Calculations on an O atom (bonded to 2 In and 1 Zn; 2.25 Å from the defect) at an O vacancy holding one H (charge -1; as H on metal; the missing O was bonded to 3 In and 1 Zn; nearest metals In at 1.7 Å, Zn at 2.0 Å, In at 2.5 Å, In at 2.7 Å and In at 2.8 Å) in amorphous InGaZnO4 with a low mass density of 5.53 g cm⁻³ with DFT (r2SCAN) (remark: such values missed their lab check; a learned potential made the glass; it may ionize in a larger cell; metals trap two of the electrons, and in HSE06 such forms are almost never as stable as charge +1; the sign means little, as η is near 1) yield a NQCC C_Q for ¹⁷O of -3.02 MHz and an electric-field-gradient (EFG) asymmetry η of 0.94.